Within rMS-RPBEl, a B_i[0] center in B3Pd7 (#186) (40 atoms/cell) is found to have an electronic DOS in a window of about ±0.4 eV centered on the Fermi energy of 0.334 states/eV per atom. A neutral Cu-on-Au antisite (site 1 of 7) in Au13Cu3 (Amm2) (32-atom cell) was studied in HSE, where its electronic DOS in a window of about ±0.4 eV centered on the Fermi energy equals 0.212 states/eV per atom. A Co_Ni center in Nb5Ni4P4 (#2) (1 out of 8) was studied in r²SCAN, where its electronic DOS in a window of about ±0.4 eV centered on the Fermi energy equals 0.506 states/eV per atom. Within optB88-vdW, Cd substituting for In (2-fold site) in In2SnBi2 (C2/m) (1 in 12) (remark: doubtful) is found to have an electronic DOS in a window of about ±0.4 eV centered on the Fermi energy of 0.453 states/eV per atom.